First-principles data

[LDA on r2SCAN geometries] tetragonal NbAs (#109), shear displacement by [010] across the (001) plane, between atomic planes 1.97 Å apart (remark: not checked against measurements): unstable SFE with out-of-plane relaxation only = 1894 mJ/m²
[r2SCAN on HSE06 geometries] zinc blende GaP (#216), V_{Ga} center, charge -2, spin 1/2, about C3v symmetry, nucleus: P with 3 Ga at 2.35 to 2.36 Å, with the most spin (remark: the isotropic part lacks core polarization): isotropic hfcc a(³¹P) = 538 MHz, ³¹P anisotropic hyperfine coupling constant b (A∥ = a + 2b) = 195 MHz
[r2SCAN meta-GGA] amorphous In-Zn oxide (In:Zn = 1:1), In atom (bonded to 6 O; to 5 O without the defect; 3.38 Å from the defect) at an O vacancy (charge +2; the missing O was bonded to 4 In; nearest metals In at 1.8 Å, In at 2.3 Å, In at 2.7 Å, In at 2.7 Å and In at 3.4 Å) (remark: not checked against measurements; a learned potential made the glass; the structure isn't a minimum in HSE06; includes a lasting rearrangement of the glass; without the cell's charged background, about 0.2 eV higher per unit of positive charge; with the core hole its sign may differ): initial-state In 1s core-level binding energy shift relative to the In average in the defect-free film = 0.23 eV, initial-state chemical shift of the In 1s XPS binding energy from the same atom's defect-free value = -0.15 eV
[ωB97X-D3(BJ)] gaseous Mo(cod)⁺, quartet, cation of: (1,5-cyclooctadiene)molybdenum (remark: a ground state's spin is unsure): shortest center-to-ligand Mo-C distance = 2.090 Å, longest Mo(center)–C(ligand) distance = 2.369 Å
[LAK] Ti2SnC MAX phase, r2SCAN structure: Sharvin conductance per unit area through the (0001) plane = 0.325 ×10¹⁵ S/m², Sharvin conductance per unit area through the (10-10) plane = 0.646 ×10¹⁵ S/m², Sharvin conductance per unit area through the (11-20) plane = 0.648 ×10¹⁵ S/m², Sharvin conductance per unit area through the (10-11) plane = 0.649 ×10¹⁵ S/m²
[r2SCAN+rVV10] short-circuited Al(111)/wurtzite Zn0.67Mg0.33O(0001)/Al(111) capacitor, 8 cation planes thick, ordered alloy with zigzag chains of the rarer cation, fcc Al strained to fit the film, single domain, at the interface that the polarization points away from (remark: not checked against measurements; an electrode reconstructed; an interface reacted): areal density of Mg(film)–Al(electrode) contacts = 7.3 per nm², minimum distance between Mg in the film and Al in the electrode = 3.10 Å, interatomic distance averaged over Mg(film)···Al(electrode) contacts = 3.11 Å
[DD-PBE0 on HSE06 geometries] diamond cubic Si, Tc_{i} center, charge -1, spin 1, about Td symmetry, nucleus: Si with 4 Si at 2.35 to 2.36 Å, 8.17 Å from the atom with the most spin, mean of 12 alike (remark: sensitive to the k-mesh; the isotropic part lacks core polarization): isotropic part of the ²⁹Si hyperfine tensor = -2.95 MHz, ²⁹Si anisotropic hyperfine parameter b (with A∥ = a + 2b) = -0.22 MHz
[transition-state theory on optB88-vdW//r2SCAN+rVV10] bare Ru(0001) slab, reaction Ru(chd)(CO)3 → Ru(chd)(CO)2* + CO* (Ru(chd)(CO)3 = tricarbonyl(1,3-cyclohexadiene)ruthenium) at a full inhibitor layer of ethanol (bound by EtOH → C2H5O* + ½ H2; 5.7 per nm²), less one molecule per cell,, 1.57 nm² cell, gas at 10 Pa (remark: not checked against measurements; from a constrained structure, not a true saddle; the inhibitors move aside, over an unknown barrier; the rate leaves out the wait in a deeper state, so may be far too fast; the top may be a constrained point on the way into the layer; with estimated vibrations): lg(k/s⁻¹) for the reaction starting from the adsorbed state, 250 °C = -0.8
[GGA-PBEsol] Mg-doped Rh Σ5 (210)[001] symmetric tilt grain boundary (fcc), one solute atom per 0.81 nm² (remark: only its sign in r2SCAN was checked against measurements): Δ(2γ_int) per solute atom in the Rice-Wang model, solute at its most stable site on either fracture surface (negative = embrittling) = -0.94 eV
[PBE0-D3(BJ)/SMD//B3LYP-D4] the aqueous cleavage of the Si-N bond of Si(NH2)2F-NHSiH3 (a cluster model of silicon nitride) by H2SO4, 3 further explicit waters, etchant at 1 mol/L, its parts already together, associative path (remark: this method missed its lab check): relative Gibbs energy of intermediate 4 (adduct, 25 °C, separated reactants taken as zero) = -66.4 kJ/mol, free energy of intermediate 5 (adduct) at 25 °C with respect to the separated reactants = -79.9 kJ/mol, Gibbs energy of the sixth transition state relative to the separated reactants (3 H transfers, 25 °C) = -61.0 kJ/mol, Gibbs energy at 25 °C of the sixth reaction intermediate (adduct) minus that of the separated reactants = -113.6 kJ/mol, Gibbs energy of the seventh transition state relative to the separated reactants (Si-N breaks, 25 °C) = -76.1 kJ/mol, Gibbs free energy of the product complex relative to the separated reactants at 25 °C = -100.4 kJ/mol
[ωB97M-V/SMD//B3LYP-D4] NH3-mediated Si–O bond cleavage of Si(OH)3-OH in water, 3 further explicit waters, etchant at 1 mol/L, associative path (remark: this method missed its lab check): electronic energy of the product complex relative to the isolated reactants = -33.8 kJ/mol
[r2SCAN+rVV10] hydroxylated α-Al2O3(0001) slab carrying 15.3 bridging OH groups per square nanometer of surface, I atom (bonded to Si; accepting 2 H bonds from O; one of 2 alike) of intact adsorbed SiH2I2, coverage 0.73 per nm²: d(I–Si) = 2.75 Å, minimum H-to-acceptor distance in H-bonds accepted from oxygen donors = 2.52 Å, height z (z = 0 at the top heavy atom of the adsorbate-free surface) = 3.2 Å